Calculated properties

Within r2SCAN+rVV10, AuCoCuSe3 in No. 29 is found to have a ΔEf of -0.21 eV per atom.